DFT results

Compound; Symmetry; Case; Functional; Remark; Energy relative to the P3m1 order with 40% unlike pairs [meV/atom]
In2GaAlN4; #156; P3m1 site ordering, fraction of unlike pairs = 20%; GGA-PBEsol; -; 4.144
MgCd2ZnS4; P3m1; P3m1 order with 10% unlike pairs; rSCAN; doubtful: it includes the strain energy of another functional's geometry; 0.713
MgCdZn2O4; P3m1; P3m1 order with 20% unlike pairs; GGA-PBEsol; -; 0.026
NbMoSe2S2; #156; P3m1 site ordering, fraction of unlike pairs = 10%; r²SCAN+D3(BJ)-ATM+SOC; doubtful: it includes the strain energy of another functional's geometry; 1.586
ordered GaTe0.5Se0.5; #187; P-6m2 site ordering, fraction of unlike pairs = 30%; PBE+D3(BJ); -; -0.580
Mg2CdZnO4; #156; P3m1 site ordering, fraction of unlike pairs = 30%; LDA; doubtful: it includes the strain energy of another functional's geometry; 1.431
TaNb2WC2; #156; P3m1 site ordering, fraction of unlike pairs = 10%; PET-OMAD-S (machine-learned potential); -; 14.68
Cd2HgZnS4; P3m1; P3m1 order with 10% unlike pairs; GGA-PBEsol; -; -1.015